r2SCAN run on Pd4RhLa in Cmmm finished: real part of the dielectric function at 633 nm = -5.3, imaginary part of the dielectric function at 633 nm = 22
r2SCAN run on InY2CaN in P4/mmm finished: real part of the dielectric function at 633 nm = 11, imaginary part of the dielectric function at 633 nm = 13
r2SCAN run on La3Rh4In7 in C2/m finished: real part of the dielectric function at 633 nm = -6.1, imaginary part of the dielectric function at 633 nm = 19
r2SCAN+rVV10 run on Bi3Pd in Im-3 finished: real part of the dielectric function at 633 nm = -9.5, imaginary part of the dielectric function at 633 nm = 21
r2SCAN run on ScIr4B in P6/mmm finished: real part of the dielectric function at 633 nm = -7.1, imaginary part of the dielectric function at 633 nm = 29
r2SCAN run on CeLa4N5 in I4 finished: real part of the dielectric function at 633 nm = 6.8, imaginary part of the dielectric function at 633 nm = 3.2
r2SCAN run on ZnAgBa in P-6m2 finished: real part of the dielectric function at 633 nm = -12, imaginary part of the dielectric function at 633 nm = 10
r2SCAN run on TaSc4N5 in Immm finished: real part of the dielectric function at 633 nm = -2.9, imaginary part of the dielectric function at 633 nm = 2.5
r2SCAN run on Al4Ga3Zn in Imm2 finished: real part of the dielectric function at 633 nm = -53, imaginary part of the dielectric function at 633 nm = 28
r2SCAN run on AlTa6Ge in Pm-3 finished: real part of the dielectric function at 633 nm = 3.6, imaginary part of the dielectric function at 633 nm = 26
r2SCAN+rVV10 run on Ag2TlAsSe4 in I222 finished: real part of the dielectric function at 633 nm = 11, imaginary part of the dielectric function at 633 nm = 4.7
r2SCAN run on Ni4HfSc in F-43m finished: real part of the dielectric function at 633 nm = -19, imaginary part of the dielectric function at 633 nm = 24
r2SCAN run on Ba2Pd4InSb3 in P-4m2 finished: real part of the dielectric function at 633 nm = -5.4, imaginary part of the dielectric function at 633 nm = 9.2
r2SCAN run on Zn3Au2La3 in Cmcm finished: real part of the dielectric function at 633 nm = -9.5, imaginary part of the dielectric function at 633 nm = 12
r2SCAN run on InRh5La2B2 in P4/mbm finished: real part of the dielectric function at 633 nm = 6.1, imaginary part of the dielectric function at 633 nm = 17
r2SCAN run on Ru4NbTi3 in Pmmm finished: real part of the dielectric function at 633 nm = 22, imaginary part of the dielectric function at 633 nm = 33
r2SCAN run on Heusler InAg2Nd finished: real part of the dielectric function at 633 nm = 1.6, imaginary part of the dielectric function at 633 nm = 23
r2SCAN run on Pd14ZrSc in P4/mmm finished: real part of the dielectric function at 633 nm = 3.7, imaginary part of the dielectric function at 633 nm = 23
r2SCAN run on ZrRuAs in P-62m finished: real part of the dielectric function at 633 nm = 12, imaginary part of the dielectric function at 633 nm = 24
r2SCAN run on HfNb2Si2 in P4/mbm finished: real part of the dielectric function at 633 nm = 4.4, imaginary part of the dielectric function at 633 nm = 23
r2SCAN run on ZnNi2Sc3 in P4/mmm finished: real part of the dielectric function at 633 nm = -0.31, imaginary part of the dielectric function at 633 nm = 6.8
r2SCAN run on Sn2Au4MgSr in R-3m finished: real part of the dielectric function at 633 nm = -8.0, imaginary part of the dielectric function at 633 nm = 17
r2SCAN run on CoFeVSi in F-43m finished: real part of the dielectric function at 633 nm = 39, imaginary part of the dielectric function at 633 nm = 28
r2SCAN run on Zn6Mg2Ca in P6/mmm finished: real part of the dielectric function at 633 nm = -25, imaginary part of the dielectric function at 633 nm = 19